Simulation summary

At the r2SCAN+D3(BJ) level, monoclinic CaBi2O4 [C2/m] shows an average distance between Ca and its 7 nearest neighbours of 2.493 angstrom.

At the DFT-r2SCAN level, triclinic SrCa3N4H2 [P1] shows an average distance between Ca and its 7 nearest neighbours of 2.449 angstrom.

According to DFT-r2SCAN, CaAlSiO4F [C2/c] has an average distance between Ca and its 7 nearest neighbours of 2.404 angstrom.